First-principles data

Calculations on LiSbO$_{3}$ (lithium antimonate) (No. 52) with r²SCAN yield a net moment of 0.00 μB/atom.
Calculations on Ge5P6 (P21/m) with HSE yield a net moment of 0.00 μB/atom.
With r²SCAN, we obtain for MgMnSe$_{2}$ (No. 115) a net moment of 0.00 μB/atom.
With r²SCAN, we obtain for Be$_{6}$SiO$_{8}$ (No. 121) a net moment of 0.00 μB/atom.
With r²SCAN, we obtain for HoTaF8 (Cccm) (remark: 4f moments left out) a net moment of 0.00 μB/atom.
With r²SCANh, we obtain for KNbWO$_{6}$ (No. 216) a net moment of 0.00 μB/atom.
With r²SCAN, we obtain for Cu$_{4}$SiS$_{5}$ (No. 82) a net moment of 0.00 μB/atom.
Calculations on spinel calcium indium sulfide with HSEsol yield a net moment of 0.00 μB/atom.
Calculations on NaB$_{12}$ (No. 225) with r²SCAN yield a net moment of 0.00 μB/atom.
Calculations on Pd$_{5}$BH$_{4}$ (No. 166) with r²SCAN yield a net moment of 0.00 μB/atom.
With r²SCAN, we obtain for Na$_{2}$InBO$_{4}$ (No. 82) a net moment of 0.00 μB/atom.
Calculations on VRe$_{4}$N$_{3}$ (No. 194) with r²SCAN yield a net moment of 0.00 μB/atom.
Calculations on Nd$_{3}$Dy$_{3}$Pb$_{2}$C$_{2}$ (No. 166) with r²SCAN (remark: 4f moments left out) yield a net moment of 0.00 μB/atom.
With r²SCAN+U, we obtain for CuMg$_{9}$O$_{10}$ (No. 12) a net moment of 0.00 μB/atom.
With r²SCAN, we obtain for tetragonal potassium azide (No. 140) a net moment of 0.00 μB/atom.
With r²SCAN, we obtain for CuAs2 (Pnnm) a net moment of 0.00 μB/atom.
Calculations on monoclinic hafnium molybdate (No. 15) with HSE yield a net moment of 0.00 μB/atom.
Calculations on NiBeSi (Pnma) with GGA-PBEsol yield a net moment of 0.00 μB/atom.
With LDA, we obtain for K$_{2}$LiSi$_{4}$As$_{5}$Te$_{2}$ (No. 36) a net moment of 0.00 μB/atom.
With r²SCAN+rVV10, we obtain for Y$_{2}$Mg$_{2}$Ru (No. 139) a net moment of 0.00 μB/atom.
Calculations on CaAuO$_{2}$ (No. 64) with r²SCAN yield a net moment of 0.00 μB/atom.
With r²SCAN+U, we obtain for PtTiO4 (Cmmm) a net moment of 0.00 μB/atom.
Calculations on NbGe$_{2}$ (niobium digermanide) (No. 139) with r²SCAN yield a net moment of 0.00 μB/atom.
With GGA-PBEsol, we obtain for Ta2NbWMo2N4 (Amm2) a net moment of 0.00 μB/atom.
With r²SCAN+rVV10, we obtain for NF$_{3}$ (nitrogen(III) fluoride) (No. 148) a net moment of 0.00 μB/atom.
With r²SCAN, we obtain for Fe4CoNi (P3m1) a net moment of 2.37 μB/atom.
With r²SCAN+U, we obtain for K$_{5}$CuO$_{4}$ (No. 14) a net moment of 0.00 μB/atom.
Calculations on Na$_{3}$InAs$_{2}$ (No. 72) with r²SCAN+rVV10 yield a net moment of 0.00 μB/atom.
With r²SCAN+U, we obtain for CaVO$_{3}$ (No. 62) (remark: the magnetic order is undecided) a net moment of 0.20 μB/atom.
Calculations on Cu$_{4}$CdSn (No. 187) with r²SCAN yield a net moment of 0.00 μB/atom.
With r²SCAN, we obtain for MgHg$_{4}$Cd$_{3}$ (No. 139) a net moment of 0.00 μB/atom.
With r²SCAN+rVV10, we obtain for Rb$_{3}$Ag$_{2}$GaS$_{4}$ (No. 33) a net moment of 0.00 μB/atom.